Calculated properties

Within r2SCAN with spin–orbit coupling, RbBeSnCl5 in C2/c, no. 15 is found to have a magnitude of the valence-band spin splitting of 0.00 meV, a valence-band spin-splitting coefficient α of 0.00 eV Å, a magnitude of the conduction-band spin splitting of 0.00 meV and a k-linear conduction-band spin-splitting coefficient of 0.00 eV Å.